First-principles data

Within rev-vdW-DF2, the band of the bend of OH bonded to Si (one mode per cell) at the reacting site after the step La-O-H* + Hf(NMe2)4 → La-O-Hf(NMe2)3* + HNMe2 (earlier: LaCp3 binds at O-H and loses Cp as CpH, then H2O replaces the grafted group's Cp with OH, releasing CpH (twice)) on (101) surface of α-cristobalite SiO2 with 4.9 Q³ silanols/nm² (1.6 nm² cell) (remark: not checked against measurements; other bonds also changed, which the equation doesn't show; the product may have lower forms) is found to have an infrared intensity per cell for polarization perpendicular to the surface of 4.7 km/mol.